Computed values

crystal; method; distance to the nearest Zn atom (at its lowest site) [Å]; height above the clean surface's outermost atom (at its lowest site) [Å]; Bader charge (at its lowest site) [e]; magnitude of its Hirshfeld spin moment (at its lowest site) [μB]
a single Hf adatom on Zn(0001); r²SCAN+rVV10; 2.51; 1.78; 1.02; 0.00